{"compound": "diffusion of the pair of substitutional B and a vacancy on Si sites along the (110) twin boundary in MnP-type NiSi", "method": "DFT (PBEsol)", "remark": "not checked against measurements; a path might leave an antisite behind", "migration energy along [001] [eV]": 1.32, "migration energy along [1-10] [eV]": 1.32, "minimum migration barrier over directions, relative to the bulk value [eV]": 0.39, "migration barrier in the easiest direction minus the bulk's, plus the segregation energy [eV]": -0.67}
{"compound": "cubic Y2O3", "space_group": "Ia-3", "system": "W migration by the interstitial mechanism, path: the lowest for long-range travel, charge +2", "method": "DFT (PBEsol)", "remark": "not checked against measurements", "E_mig [eV]": 2.63, "migration volume (positive if pressure raises the barrier) [Å³]": 5.3}
{"compound": "RuSi", "space_group": "Pm-3m", "system": "interstitial cobalt (Co_i) diffusion", "method": "PBEsol on r²SCAN geometries", "remark": "not checked against measurements", "migration energy for three-dimensional diffusion [eV]": 0.30, "dissolution energy of Co at the rate-limiting saddle point (reference: bulk cobalt) [eV]": 5.79}
{"compound": "NbB2", "space_group": "P6/mmm", "system": "interstitial manganese (Mn_i) diffusion", "method": "RPBE on r²SCAN geometries", "remark": "not checked against measurements", "migration energy along [100] [eV]": 1.72, "Em in the (001) plane [eV]": 1.74, "migration energy for three-dimensional diffusion [eV]": 2.54, "dissolution energy of Mn at the rate-limiting saddle point (reference: bulk manganese) [eV]": 7.28, "energy of the true interstitial relative to the lowest-energy configuration, in which it occupies a host site [eV]": 1.57, "direct interstitial hopping barrier (no intermediate substitutional configuration) [eV]": 0.17}
{"compound": "NbN", "space_group": "P-6m2", "system": "rhodium diffusion by exchange with a vacancy, replacing nitrogen, with a nitrogen-site vacancy as its partner", "method": "RPBE on r²SCAN geometries", "remark": "not checked against measurements; an upper bound; activation energies built on it missed their lab check", "Em in the (001) plane [eV]": 3.08, "Em (3D), upper bound [eV]": 3.87, "energy of the highest solute–vacancy exchange transition state above the lowest-energy solute–vacancy pair [eV]": 0.60}
{"compound": "Σ3 (111)[1-10] symmetric tilt grain-boundary diffusion of the substitutional Nb–vacancy pair, vacancy on Ni sites, in CsCl-type NiAl", "method": "RPBE", "remark": "not checked against measurements; the defect's lowest form includes an antisite, and might come apart; a lower path may exist", "migration energy along [1-10] [eV]": 2.42, "migration energy along [11-2] [eV]": 2.42, "minimum migration barrier over directions, relative to the bulk value [eV]": 0.06, "migration barrier in the easiest direction minus the bulk's, plus the segregation energy [eV]": -1.05}
{"compound": "ZrN", "space_group": "Fm-3m", "system": "iridium diffusion by exchange with a vacancy, replacing zirconium, with a zirconium-site vacancy as its partner", "method": "optB86b-vdW on r²SCAN geometries", "remark": "not checked against measurements; activation energies built on it missed their lab check", "migration energy for three-dimensional diffusion [eV]": 2.62, "energy of the highest solute–vacancy exchange transition state above the lowest-energy solute–vacancy pair [eV]": 2.62}
{"compound": "GaAs", "system": "interstitial argon (Ar_i) diffusion, path: the lowest for long-range travel, charge 0", "method": "DFT (r2SCAN)", "E_mig [eV]": 1.01}
{"compound": "IrSi", "space_group": "Pnma", "system": "Rh migration by the interstitial mechanism, axes b < a < c", "method": "DFT (r2SCAN)", "remark": "not checked against measurements", "migration energy along [010] [eV]": 1.61, "migration energy for three-dimensional diffusion [eV]": 2.45, "dissolution energy of Rh at the rate-limiting saddle point (reference: bulk rhodium) [eV]": 3.42, "energy of the true interstitial relative to the lowest-energy configuration, in which it occupies a host site [eV]": 0.03, "direct interstitial hopping barrier (no intermediate substitutional configuration) [eV]": 2.11}
{"compound": "Mo2C", "space_group": "Pbcn", "system": "bismuth diffusion by exchange with a vacancy, substituting for Mo, with an Mo vacancy partner, cell setting a < c < b", "method": "optB86b-vdW on r²SCAN geometries", "remark": "not checked against measurements; activation energies built on it missed their lab check", "migration energy along [001] [eV]": 4.76, "Em (3D), upper bound [eV]": 4.96, "energy of the highest solute–vacancy exchange transition state above the lowest-energy solute–vacancy pair [eV]": 4.42}
{"compound": "RhSi", "space_group": "Pnma", "system": "cadmium diffusion by exchange with a vacancy, at a Si lattice site with a paired Si vacancy, cell axes ordered b < a < c", "method": "PBEsol on r²SCAN geometries", "remark": "not checked against measurements; activation energies built on it missed their lab check", "migration energy along [010] [eV]": 1.13, "Em (3D), upper bound [eV]": 2.39, "energy of the highest solute–vacancy exchange transition state above the lowest-energy solute–vacancy pair [eV]": 0.48}
{"compound": "Ti3SiC2", "space_group": "P63/mmc", "system": "indium diffusion by exchange with a vacancy, replacing silicon, with a silicon-site vacancy as its partner", "method": "DFT (r2SCAN)", "remark": "not checked against measurements; activation energies built on it missed their lab check", "Em in the (001) plane [eV]": 0.91, "energy of the highest solute–vacancy exchange transition state above the lowest-energy solute–vacancy pair [eV]": 0.91}